DFT results

1. interstitial N2 in low-density a-InGaZnO4 (5.24 g/cm³), next to a void, where at charge 0 it settles as molecular N2, both N atoms lacking metal bonds, Fermi level at the bottom of the conduction band, N2 gas as the reference state: HSE06 (remark: a learned potential made the glass; not checked against measurements; without dispersion; one site in one model) E^f (q = 0) 0.00 eV